First-principles data

[r²SCAN] Zr2Si0.75Co0.25 in #140, statistically disordered mixed crystal: volume = 19 Å³/atom
[HSE06] LaO6Y3 in #5, magnesium dopant on a lanthanum site, site 2a at 0 0 0: transition level above valence band (+1/-1) = 1.04 eV, transition level below conduction band (+1/-1) = 4.15 eV
[r²SCAN] CuFeSb in #129, (101) face, outermost layer Cu, subsurface Fe: moment within spheres of topmost atoms (Fe) = 2.83 μB
[r²SCAN] AgLa5Zn4 in #123, (001) face, outermost layer La, subsurface Zn, La and Zn and, on the other side, outermost layer Ag, subsurface La: mean surface energy = 1.00 J/m², mean tensile surface stress averaged over directions = 1.0 N/m
[r2SCAN with HSE06 band edges] calcium tin oxide (CaSnO3) in #148, calcium-site vacancy: emission width at 300 K (electron capture at charge -1) = 0.66 eV
[r2SCAN+rVV10] anorpiment (arsenic(III) sulfide) in #2, neutral arsenic-site vacancy, site 2i at 0.39 0.36 0.67, As-rich: formation energy = 1.7 eV
[r2SCAN+rVV10 with HSE06 band edges] InP3Rb6S14 in #15, nitrogen dopant on a sulfur site, site 8f at 0.13 0.39 0.24: unpaired electrons (charge +1) = 0.00, unpaired electrons (charge 0) = 1, unpaired electrons (charge -1) = 0.00
[r2SCAN with HSE06 band edges] strontium nitride fluoride (Sr2NF) in #227, carbon dopant on a nitrogen site, in the growth that favours it most (remark: further charges may be stable): formation energy with Fermi level at valence band top (charge +1) = 1.93 eV, formation energy with Fermi level at valence band top (charge 0) = 3.01 eV, formation energy with Fermi level at valence band top (charge -1) = 5.00 eV
[r²SCAN] CaO10V4 in #39, (011) face, outermost layer 3 O, subsurface 2 O: work function = 4.8 eV
[r2SCAN with HSE06 band edges] tribarium silicate (Ba3SiO5) in #140, interstitial hydrogen: transition level above valence band (+1/-1) = 3.47 eV, transition level below conduction band (+1/-1) = 1.55 eV
[r²SCAN] NiAs-type chromium monotelluride in #194: states at Fermi level with spin-orbit coupling = 0.38 per eV per atom
[r²SCAN] divanadium phosphide (V2P) in #62, (001) face, outermost layer V, subsurface P: surface energy = 2.3 J/m2
[r²SCAN] aluminum nitride (AlN) in #186, hafnium interstitial migration, wurtzite, q=+2: migration barrier (within the (0 0 1) plane) = 2.44 eV, upper bound on the migration barrier (in all three dimensions) = 2.53 eV
[r²SCAN] IrO4Sr in #15, neutral oxygen-site vacancy, site 8f at 0.22 0.33 0.15, O-rich: unrelaxed formation energy = 3.07 eV, change of net moment = 2 μB
[r²SCAN] CuMgZnF6 in P42nm, (100) surface, ending in 3 F over CuMgZn: moment within spheres of topmost atoms (Cu) = 0.77 μB
[r²SCAN] CaW2O6 in Pmn21, (100) surface, ending in 2 O over 2 W and, on the other side, ending in CaO2 over 2 O: mean surface energy = 1.28 J/m², mean tensile surface stress averaged over directions = 0.5 N/m
[r²SCAN] Li3PrSb2 in P-3m1, (01-11) surface, ending in half a plane of Li over Li and Sb: tensile surface stress averaged over directions = 0.4 N/m
[r2SCAN with HSE06 band edges] melilite-type Ba2Ge2O7Zn, aluminum dopant on a zinc site, in the growth that favours it most: formation energy with Fermi level in mid gap = -1.06 eV
[r2SCAN+rVV10] Te8Ti3Zr in #166: exfoliation energy = 19.3 meV/Å², exfoliation energy = 81 meV/atom, exfoliation energy from a better stacking = 22.4 meV/Å², layer states at Fermi level = 0.40 per eV per atom, layer work function = 4.96 eV
[r2SCAN+rVV10 with HSE06 band edges] C10H14Cu2I2N4Se2 in #14, copper-site vacancy, in equilibrium with the phases into which the crystal would decompose (remark: further charges may be stable): formation energy with Fermi level in mid gap = -0.76 eV
[r2SCAN with HSE06 band edges] As2O5 in P212121, W on As's site, site 4a at 0.12 0.65 0.9 (remark: further charges may be stable): unpaired electrons (charge +1) = 0.00, unpaired electrons (charge 0) = 1
[r2SCAN+rVV10] wurtz-stannite AgCd2GaSe4, (100) face, outermost layer Se, subsurface 2 Cd, from the bulk band edges: ionization potential = 5.8 eV
[HSE06] double perovskite La2LiO6Sb, (10-1) face, outermost layer O, subsurface O, from the bulk band edges: ionization potential = 7.1 eV
[DD-RSH-CAM] cubic indium(III) phosphide in #216, tungsten dopant on an indium site: zero phonon line (hole capture at charge 0) = 1.26 eV, relaxation energy (hole capture at charge 0) = 0.13 eV, mean phonon energy (hole capture at charge 0) = 23 meV, lower bound on the Huang Rhys factor (hole capture at charge 0) = 5.6, classical barrier to nonradiative capture (hole capture at charge 0) = 2.49 eV, emission peak if radiative (hole capture at charge 0) = 1.13 eV
[r2SCAN on a learned potential's paths] cubic antiperovskite BiCa3N, calcium interstitial migration, ion charge: 2, path: the easiest that leads in all three directions: migration barrier in all three directions = 0.75 eV
[HSE06] hafnia (HfO2) in #29, complex of a silicon dopant on a hafnium site and a magnesium dopant on a hafnium site (remark: the host may rearrange around Mg_Hf–Si_Hf(0); the host may rearrange around Mg_Hf(0)): binding energy (positive if they attract) (Mg_Hf(0) + Si_Hf(0) → Mg_Hf–Si_Hf(0)) = 1.66 eV
[r²SCAN] La2NiRhGe4 in Amm2, (001) surface, ending in half a plane of Ge over La: work function = 3.9 eV
[r²SCAN] BaO16V8 in #2: calculated whole band gap of the insulating spin = 3.48 eV
[r2SCAN with HSE06 band edges] cubic perovskite CsCaF3 in Pm-3m, interstitial Cs (remark: further charges may be stable): unpaired electrons (charge +1) = 0.00, unpaired electrons (charge 0) = 1
[r2SCAN+rVV10] SbSc5Te5 in #12, (001) face, outermost layer Te, subsurface ScTe and, on the other side, outermost layer ScTe, subsurface ScTe and ScSb: mean surface energy = 0.75 J/m², mean tensile surface stress averaged over directions = 0.5 N/m
[r²SCAN] IrO6Y2 in #14: energy above hull = 38 meV/atom, cohesive energy = 6.07 eV/atom, density = 6.60 g/cm³, formation energy with spin-orbit coupling = -2.478 eV/atom
[r²SCAN] AgO8RuS2 in #12, (001) face, outermost layer half a plane of Ag, subsurface O, from the bulk band edges: electron affinity = 4.2 eV